Calculated properties

Ba2Pt6BGe [R-3m, #166], Cl_B, 1/4 substitution / MACE-MPA-0 (machine-learned potential) / substitution energy E_sub 1.68 eV